When HF + SiF3(OAs(OH)2) → SiF4 + As(OH)3 (in water) (1 M undissociated species in pure water, implicit solvent only) is calculated with ωB97M-V/SMD//B3LYP-D4 (remark: checked against only a few measurements; the continuum hydrates HF too weakly), the Gibbs energy of reaction at 25 °C is -14.2 kJ/mol and the electronic energy of reaction is -2.0 kJ/mol.
We ran r2SCAN-D4/SMD//B3LYP-D4 on the process HF + SiF(NH2)3 → NH3 + SiF2(NH2)2 in the aqueous phase (1 M undissociated species in pure water, implicit solvent only) (remark: checked against only a few measurements; the continuum hydrates HF too weakly) and found that its Gibbs energy of reaction at 25 °C is -90.4 kJ/mol.
When the process CH3C(O)OOH + SiH(OH)(AsH2)(SiH3) → CH3COOH + Si(OH)2(AsH2)(SiH3) in the aqueous phase (1 M undissociated species in pure water, implicit solvent only) is calculated with DLPNO-CCSD(T)/CBS//B3LYP-D4 plus ωB97M-V/SMD solvation (remark: checked against only a few measurements), the Gibbs energy of reaction at 25 °C is -447.4 kJ/mol.
We ran ωB97M-V/C-PCM//B3LYP-D4 on H2O2 + Sn(OH)3(OGa(OH)2(H2O)) → Sn(OH)3(OOH) + Ga(OH)3(H2O) (in water) (1 M undissociated species in pure water, implicit solvent only) (remark: checked against only a few measurements) and found that its Gibbs energy of reaction at 25 °C is 23.4 kJ/mol.
When the aqueous reaction H3PO4 + [SiF3(OB(OH)3)]⁻ → SiF3(OP(O)(OH)2) + [B(OH)4]⁻ (undissociated molecules at 1 mol/L in pure water, no explicit solvent) is calculated with r2SCAN-D4/SMD//B3LYP-D4 (remark: checked against only a few measurements), the Gibbs energy of reaction at 25 °C is 51.6 kJ/mol.
When the aqueous reaction SiF(NHSiH3)3 + NH2OH → SiF(ONH2)(NHSiH3)2 + SiH3(NH2) (undissociated molecules at 1 mol/L in pure water, no explicit solvent) is calculated with ωB97M-V/SMD//B3LYP-D4 (remark: checked against only a few measurements), the Gibbs energy of reaction at 25 °C is -20.9 kJ/mol and the electronic energy of reaction is -18.0 kJ/mol.
We ran r2SCAN-D4/SMD//B3LYP-D4 on the process H2O + SiF(OH)(SiH3)2 → SiF(OH)2(SiH3) + SiH4 in the aqueous phase (1 M undissociated species in pure water, implicit solvent only) (remark: checked against only a few measurements) and found that its Gibbs energy of reaction at 25 °C is -123.7 kJ/mol.
We ran PBE0-D3(BJ)/SMD//B3LYP-D4 on the aqueous reaction HF + H14Si9 (SMILES [SiH2]1[SiH]2[SiH2][SiH]3[SiH2][SiH]1[SiH2][SiH]3[SiH2]2) → H15FSi9 (SMILES F[SiH]1[SiH2][SiH]2[SiH2][SiH2][SiH2][SiH]([SiH2]1)[SiH2]2) (1 M undissociated species in pure water, implicit solvent only) (remark: checked against only a few measurements; the continuum hydrates HF too weakly) and found that its Gibbs energy of reaction at 25 °C is -53.1 kJ/mol.
When the process H2O2 + Si(OH)2(SiH3)2 → H2O + Si(OH)2(SiH3)(OSiH3) in the aqueous phase (1 M undissociated species in pure water, implicit solvent only) is calculated with PBE0-D3(BJ)/SMD//B3LYP-D4 (remark: checked against only a few measurements), the Gibbs energy of reaction at 25 °C is -519.1 kJ/mol.
We ran ωB97M-V/C-PCM//B3LYP-D4 on the aqueous reaction H2O + H8OSi4 (SMILES O[SiH]1[SiH2][SiH2][SiH2]1) → SiH(OH)2(SiH2SiH2SiH3) (undissociated molecules at 1 mol/L in pure water, no explicit solvent) (remark: checked against only a few measurements) and found that its Gibbs energy of reaction at 25 °C is -130.6 kJ/mol.
When the aqueous reaction H2O2 + SiH(OH)2(SiH3) → H2O + SiH(OH)2(OSiH3) (undissociated molecules at 1 mol/L in pure water, no explicit solvent) is calculated with PBE0-D3(BJ)/SMD//B3LYP-D4 (remark: checked against only a few measurements), the Gibbs energy of reaction at 25 °C is -523.3 kJ/mol.
We ran r2SCAN-D4/SMD//B3LYP-D4 on the aqueous reaction HF + SiF(OH)2(OSiF3) → SiF4 + SiF(OH)3 (undissociated molecules at 1 mol/L in pure water, no explicit solvent) (remark: checked against only a few measurements; the continuum hydrates HF too weakly) and found that its Gibbs energy of reaction at 25 °C is -19.0 kJ/mol.
When the process Br2 + Al(OH)2(SbH2)(H2O) → SbH2Br + AlBr(OH)2(H2O) in the aqueous phase (1 M undissociated species in pure water, implicit solvent only) is calculated with DLPNO-CCSD(T)/CBS//B3LYP-D4 plus ωB97M-V/SMD solvation (remark: checked against only a few measurements), the Gibbs energy of reaction at 25 °C is -306.7 kJ/mol.
When the aqueous reaction HF + Si(OH)2(SiH3)2 → SiF(OH)2(SiH3) + SiH4 (undissociated molecules at 1 mol/L in pure water, no explicit solvent) is calculated with DLPNO-CCSD(T)/CBS//B3LYP-D4 plus ωB97M-V/SMD solvation (remark: checked against only a few measurements; the continuum hydrates HF too weakly), the Gibbs energy of reaction at 25 °C is -158.3 kJ/mol.
We ran LC-ωPBE-D3(BJ)/SMD//B3LYP-D4 on the aqueous reaction H2O2 + [Si(OH)3(OGa(OH)3)]⁻ → [Ga(OH)3(OOH)]⁻ + Si(OH)4 (undissociated molecules at 1 mol/L in pure water, no explicit solvent) (remark: checked against only a few measurements) and found that its Gibbs energy of reaction at 25 °C is 23.6 kJ/mol.
We ran ωB97M-V/SMD//B3LYP-D4 on HF + Sn(OH)3(OSn(OH)3) → SnF(OH)3 + Sn(OH)4 (in water) (1 M undissociated species in pure water, implicit solvent only) (remark: checked against only a few measurements; the continuum hydrates HF too weakly) and found that its Gibbs energy of reaction at 25 °C is -36.4 kJ/mol and its electronic energy of reaction is -13.9 kJ/mol.